First-principles data

At the r2SCAN+rVV10 level, Na2CdUTe4 (space group P2/m) shows an E above hull of 48 meV/atom, an E_coh per atom of 3.38 eV/atom, a crystallographic density D_x of 6.10 g/cm3 and a formation enthalpy with spin-orbit coupling of -0.922 eV/atom. According to r2SCAN meta-GGA, Ba₂CaTaO₆ (space group C2/m) has a crystallographic density D_x of 6.39 g/cm3.